Calculations on rutile-type SiO2 with BKS (force field) (remark: doubtful) yield a relative energy vs. the I-42d polymorph of -134.7 meV atom⁻¹.
With DFT-HSE06, we obtain for TiWO5 in Pmc21 a theoretical smallest valence-to-conduction band gap at the same k-point of 3.744 eV.
With WC, we obtain for a 2D form of MoTe2 an E_vac − E_F of 4.47 eV.
Calculations on NbTiC2 in P4/mmm, no. 123 ((001) biaxial strain, ε_∥ = +4.5%, ε_⊥ = 0) with PBE+SOC yield a DOS within ~0.2 eV of E_F of 0.357 states/eV per atom and an average electron speed at the Fermi level of 6.035 10⁵ m/s.
In the lab, MoS2 (P63/mmc) shows an electron mass of 0.85 m_e (approximate, electron-doped surface layer, density of order 1e13 cm-2, ARPES). Calculations on rhombohedral MoS2 (sheared by +1.5% between the [0001] and [11-20] axes) with DFT (LDA) (remark: doubtful: the result may have an error that comes from the set-up or the analysis) yield a m_e* of 0.58 m_0.
With DFT-PBEsol, we obtain for In4PSb3 in Cm, no. 8 (under biaxial strain of +2.4% in the (010) plane) a V/N of 33.2 Å3/atom.
With DFT-PBEsol, we obtain for Cr2WB3 in Amm2, no. 38 a lattice parameter a of 8.873 Å, a b of 3.008 Å, a cell length c of 8.031 Å, a volumetric mass density of 9.926 g/cm³, an average nearest-neighbour interatomic distance of 1.987 Å and a minimum first-shell coordination distance d_min of B of 1.747 Å.
Calculations on orthorhombic NiGe in Pnma, no. 62 (under biaxial strain of -1% in the (010) plane) with WC yield a DOS within ~0.2 eV of E_F of 0.317 states/eV per atom.
With DFT-PBEsol, we obtain for SnMgNa2 in P6_3/mmc, no. 194 (remark: without LO-TO splitting) a highest phonon wavenumber at q = 0 (without LO–TO splitting) of 212 cm^-1.
Calculations on InTe in P-6m2, no. 187 (under biaxial strain of -0.75% in the (0001) plane) with PBE+D3(BJ) yield a frequency of the lowest Γ-point optical mode (negative values denote imaginary frequencies) of 19.71 cm^-1.
With PET-OMAD-S (machine-learned potential), we obtain for Ta3W2C3Si2 in R3m (remark: without LO-TO splitting) a highest phonon wavenumber at q = 0 (without LO–TO splitting) of 688 cm^-1.
With DFT-PBEsol, we obtain for PbSi3 in R3m, no. 160 (remark: without LO-TO splitting) a highest phonon wavenumber at q = 0 (without LO–TO splitting) of 451 cm^-1.
With DFT-PBEsol, we obtain for HgPtAs2 in R3m (remark: doubtful: it includes the strain energy of another functional's geometry) an E_form of 0.16 eV per atom.
With SCAN, we obtain for Ni2OS in R-3m, no. 166 a maximum local spin moment of 1.336 μB.
With rigid-ion Morse (force field), we obtain for ScLiBa2O4 in P4/mmm, no. 123 (under biaxial strain of +0.5% in the (001) plane) a V/N of 18.2 Å3/atom.
As measured, FeSb (P63/mmc) has a density of 8.05 g/cm³ (hexagonal, X-ray diffraction) and a = 4.06 Å (hexagonal, X-ray diffraction). With DFT-PBEsol, we obtain for FeSb in P6_3/mmc, no. 194 (remark: doubtful) a volumetric mass density of 8.973 g/cm³, an average nearest-neighbour interatomic distance of 2.527 Å, a lattice parameter a of 3.915 Å, a cell length c of 4.953 Å and an avg. NN distance at the Sb site (6 neighbors) of 2.577 Å.